Simulation summary

Crystal, Space group, System, Method, Result
tetragonal Mg3BN3, P4/mmm, "-3% (001) biaxial strain, out-of-plane dimension fixed", DFT-LDA, strain energy 20.80 meV per atom; average in-plane stress (tensile positive) -11.40 GPa
cinnabar-phase CdTe, -, under uniaxial strain of +1% in the [1-100] direction, DFT-LDA, strain energy 0.411 meV per atom; uniaxial stress (tension positive) 0.458 GPa
tetragonal Ga2Te5, I4/m, "+2.4% (001) biaxial strain, out-of-plane dimension fixed", r²SCAN, strain energy 3.553 meV per atom; average in-plane stress (tensile positive) 0.738 GPa
WP2, Cmc21, +2% biaxial strain in the (100) plane, MACE-MPA-0 (machine-learned potential), strain energy 13.54 meV per atom; average in-plane stress (tensile positive) 7.114 GPa